First-principles data

- hydrogen-terminated silicon (111) surface (one H per topmost atom) after uptake of 5.2 HF per square nanometer, recoil ejection of H from the surface, 4.168 eV primary knock-on atom H, 1.44 Å deeper than the outermost atom, 1 H–Si bond to the slab, directed along the normal toward vacuum, 1.15 nm² cell, 0 K, one simulation: r2SCAN molecular dynamics restoring force F acting on the recoiling H atom at 68.38 fs 0.01 eV/Å